DFT results

Sr2RhPtZn intermetallic in Imm2, orthorhombic / DFT-r2SCAN / Sr 4d contribution to N(EF) in states per eV per Sr atom: 0.27 / Rh 4d contribution to N(EF) in states per eV per Rh atom: 0.39 / Pt 5d contribution to N(EF) in states per eV per Pt atom: 0.14 / Zn 3d contribution to N(EF) in states per eV per Zn atom: 0.010